Q: What does ωB97X-D3(BJ) give for the bimolecular oxidative-addition reaction between RuCl4(g) and NH3(g) producing RuH(NH2)Cl4(g) (remark: spin-contaminated; a species has a lower, rearranged form; a species is a high-lying triplet, not what would really form)?
A: The partial charge on the product's ruthenium atom (Hirshfeld scheme) is 0.56 e.

Q: What does r2SCAN+rVV10 give for one Ga atom on free-standing monolayer 1H-MoS2 with Nb in place of one Mo (at the transition state for passing through)?
A: The ΔE_def(sheet) is 6.36 eV.

Q: What does HSE06 on r2SCAN geometries give for Cd-substituted GaN (P63mc, Ga-site dopant fraction 6.25%, dopant concentration 2.7×10²¹ cm⁻³) (periodic dopants in charge state q = 0, undoped lattice parameters from r2SCAN, w/o SOC) (remark: not checked against measurements; its carriers are neither clearly free nor bound; the valence band edge is ill-defined)?
A: The doping-induced shift of the lowest level of the split valence band edge (minority spin) is -0.160 eV, the spectral weight of the lowest minority-spin level formed by the splitting of the top of the valence band is 63 %, the doping-induced shift of the second-lowest level of the split valence band edge (minority spin) is 1.106 eV and the minority-spin spectral weight carried by the second-lowest level arising from the splitting of the valence band maximum (VBM) is 30 %.

Q: What does HSE06 ΔSCF on r2SCAN geometries give for a Ga atom (neighbours O at 1.83, 1.94, 1.95, 1.98 and 2.01 Å; nearest metal Zn at 3.07 Å) in amorphous multicomponent oxide with In, Ga and Zn cations in a mole ratio of 4:2:3 (defect-free, melt-quenched sample 5) (remark: not checked against measurements; a learned potential made the glass)?
A: The Ga 2p XPS binding energy shift vs. the mean over Ga atoms in the defect-free film is 0.30 eV.

Task: estimate the r2SCAN+rVV10 result for polar orthorhombic (Pca21) ZrO2 (lattice-matched to the polar phase's (001) plane under -1% biaxial strain, in its own preferred orientation by energy) (remark: not checked against measurements).
Answer: energy relative to the polar orthorhombic Pca2_1 film 0.0 meV per formula unit

Task: estimate the rev-vdW-DF2//r2SCAN+rVV10 result for the reaction 1/2 H2(g) → H(surface) on H-covered W(110) at a coverage of 14.2 H atoms/nm², starting from the clean surface (lateral cell area of 0.85 nm²) (remark: r2SCAN+rVV10 missed its lab check).
Answer: avg. reaction energy, zero to current coverage -0.71 eV and average reaction energy from 10.6 per nm² to this coverage -0.66 eV

Q: What does LDA on r2SCAN+rVV10 geometries give for a polar tetragonal (P4mm) PbTiO3(001) slab between the (001) faces of two short-circuited vanadium electrodes (16 cation planes thick, ending in TiO2 below and PbO above, bcc V strained to fit the film, abrupt single-domain model, polarized away from the top interface) (remark: not checked against measurements; the electrode is strained by up to 7.9%; sensitive to the k-mesh; carriers spilled into the film in r2SCAN+rVV10, so barriers and fields reflect a pinned band edge, not the interface)?
A: The out-of-plane electric field in the film (negative when opposite to the polarization) is -1.0 MV/cm.

Q: What does HSE06 give for La on Hf's site in a stack of monoclinic HfO2(010) between W(110) electrodes with 5.6 more O per nm² (2.7 Å from the electrode's outer plane at interface 1, at a site bonded to 6 O, 9.4×10¹³ per cm²) (remark: one site in one model; another form of the defect shifts it differently; only its sign was checked against measurements)?
A: The change in electron barrier height, ΔΦ_B,n (positive = higher EWF) is 0.30 eV.

Task: estimate the a collision-limit estimate on r2SCAN-D4//PBE0-D3(BJ) with Lindemann falloff result for the gas-phase reaction SiH2Br2 → SiH2Br + Br (remark: not checked against measurements).
Answer: log10(k_max / s⁻¹) at 300 °C in 100 Pa N2, with k_max an upper bound on the rate constant -19.3

Q: What does detailed balance with unit sticking on optB88-vdW//rev-vdW-DF2 give for Al(N(CH3)2)2Cp adsorbed on Al/Ir-terminated IrAl(110) (remark: the same calculation in rev-vdW-DF2 missed its lab check on binding energies)?
A: The lg(k_des/s⁻¹) at T = 200 °C is -14.0, the lg(k_des/s⁻¹) at T = 300 °C is -7.8 and the lg(k_des/s⁻¹) at T = 400 °C is -3.5.

Q: What does HSEsol give for a Pd-for-Si substitution in α-quartz silica (energetically preferred configuration in each charge state) (remark: the supercell may bias an open shell's anisotropy; not checked against measurements)?
A: The lowest principal value of the elastic dipole tensor for q = -1, E_F = E_VBM (positive = expansive) is 1.4 eV, the elastic dipole P_mid (intermediate eigenvalue, positive for outward expansion of the crystal), charge -1, E_F = VBM is 1.8 eV and the maximum eigenvalue of the elastic dipole tensor P_ij for q = -1 and E_F = E_VBM (positive = expansive) is 10.0 eV.

Q: What does optB88-vdW//rev-vdW-DF2 give for Ni(CH2CHCH2)* → Ni(CH2CHCH)* + H* on Al/Ni-terminated NiAl(110) (remark: the same calculation in rev-vdW-DF2 missed its lab check)?
A: The E_TS − E_IS, with the adsorbed reactant as initial state is 1.39 eV.